CsRbW$_4$O$_{12}$ [F$\bar{4}$3m, no. 216] was studied in GGA-PBE (remark: doubtful: it includes the strain energy of another functional's geometry), where its formation enthalpy equals -2.2 eV/atom.
A neutral In-on-Ta antisite in Ta6InSn [Pm-3] (32-atom cell) was studied in optB88-vdW, where its average DOS within approximately ±0.4 eV of the Fermi level equals 0.895 states/eV per atom.
Within PET-MAD-S 1.6 (machine-learned potential), YIn$_2$N$_3$ [Cmcm, no. 63] is found to have a polycrystalline shear modulus in the Voigt-Reuss-Hill approximation of 58.07 GPa, a Hill-averaged Young's modulus of 152.9 GPa and a highest Gamma-point phonon wavenumber of the calculated cell of 554.0 cm-1.
Within GGA-PBEsol, ordered Hf$_{0.5}$Zr$_{0.5}$O$_2$ [P2$_1$, no. 4] is found to have a separation of the closest pair of atoms of 2.033 angstrom.